First-principles data

| formula | symmetry | functional | atomic volume [A^3/atom] |
|---|---|---|---|
| (NO$_{2}$)H$_{3}$F$_{4}$ | R3 | rev-vdW-DF2 | 13.1 |